{"formula": "c-[CH2CH2CH2CHCH] adsorbed on NiSi2(111) with Si termination", "xc": "rev-vdW-DF2", "nearest surface Si distance from adsorbate C [Å]": 1.96, "longest carbon-carbon bond length in the adsorbate [Å]": 1.60}
{"formula": "amorphous oxide of In and Ga in the atomic ratio 1:1", "case": "In atom (bonded to 6 O; to 7 O without the defect; 2.89 Å from the defect) at interstitial H (charge -1; as a hydroxyl; nearest metals In at 2.4 Å, In at 2.5 Å, Ga at 2.8 Å, In at 2.9 Å and In at 3.0 Å)", "xc": "LAK on r2SCAN geometries", "remark": "such values missed their lab check, which had only other elements; a learned potential made the glass; it may ionize in a larger cell; metals trap two of the electrons, and in HSE06 such forms are almost never as stable as charge +1; includes a lasting rearrangement of the glass", "¹¹⁵In NQCC (C_Q) [MHz]": 92}
{"formula": "Ir-substituting Ru at the [001] symmetric tilt Σ5 (310) grain boundary in CsCl-type IrAl", "case": "one impurity atom per 0.85 nm²", "xc": "GGA-PBEsol", "remark": "not checked against measurements", "change in Griffith work of interfacial separation per solute atom (Rice-Wang, negative if embrittling), solute at the energetically preferred site on either fracture surface [eV]": 0.45}
{"formula": "SiH2N(CH3)2(a) → N(CH3)2(a) + SiH2(a) on the molybdenum (321) surface", "xc": "r2SCAN+rVV10//rev-vdW-DF2", "remark": "not checked against measurements", "reaction energy at infinite separation of the adsorbed species [eV]": -0.83}